Simulation summary

According to DFT (r2SCAN), an SnS-type monolayer of PbSnS2 (Sn and S above, Pb and S below) (in a form with no polar shift, on the polar form's lattice) (remark: not checked against measurements) has an energy relative to the polar form of 59.90 meV per 4-atom cell.
At the DFT (LDA) level, monolayer SnGeSeTe in the SnS structure (Ge, Se above, Sn, Te below) (in a form with no polar shift, on the polar form's lattice) (remark: not checked against measurements; the gap closes away from the polar form, so it's sensitive to the k-mesh) shows an energy relative to the polar form of 166.05 meV per 4-atom cell.
According to DFT (r2SCAN), 2D SiSe (monolayer, SnS prototype) (in a form with no polar shift, on its own relaxed lattice) (remark: not checked against measurements; the gap closes away from the polar form, so it's sensitive to the k-mesh; the gap closes, so it's sensitive to the k-mesh) has an energy relative to the polar form of 313.03 meV per 4-atom cell.
According to DFT (PBEsol), 2D SnGeS2 (SnS prototype), top Ge+S, bottom Sn+S (in a form with the polar displacement turned along the zigzag axis, on the polar form's lattice) (remark: not checked against measurements) has an energy relative to the polar form of 76.09 meV per 4-atom cell.
According to DFT (PBEsol), 2D GeSe (monolayer, SnS prototype) (at +4% strain along the armchair axis with the other axis held, in a form that is relaxed from a start with the two planes slid opposite ways, and the metals close together between the chalcogens, on the polar form's lattice) (remark: not checked against measurements) has an energy relative to the polar form of 36.46 meV per 4-atom cell.
According to r²SCAN+rVV10, 2D PbGeS2 (SnS prototype), top Ge+S, bottom Pb+S (second-lowest form kept from a search in a 2×2 cell, on the polar form's lattice, space group Cmm2) (remark: not checked against measurements; only roughly relaxed, and may have returned to the polar or another known form) has an energy relative to the polar form of 2.00 meV per 4-atom cell, a magnitude of the electrostatic potential step across it of 1.46 V and a thickness between its outer atomic planes of 2.68 Å.
According to DFT (PBEsol), monolayer SnSiSSe in the SnS structure (Si, Se above, Sn, S below) (in a form with the polar displacement along the diagonal, on its own relaxed lattice) (remark: not checked against measurements) has an energy relative to the polar form of 14.26 meV per 4-atom cell.
According to r²SCAN+rVV10, monolayer SnSiSeTe in the SnS structure (Si, Se above, Sn, Te below) (lowest form kept from a search in a 2×2 cell, on the polar form's lattice, space group P1) (remark: not checked against measurements; the gap closes away from the polar form, so it's sensitive to the k-mesh; only roughly relaxed, and may have returned to the polar or another known form) has an energy relative to the polar form of -251.00 meV per 4-atom cell.
According to HSE06 on r²SCAN+rVV10 geometries, an SnS-type monolayer of Ge2STe (Ge and S above, Ge and Te below) (in a form with no polar shift, on the polar form's lattice) (remark: not checked against measurements) has an energy relative to the polar form of 494.91 meV per 4-atom cell.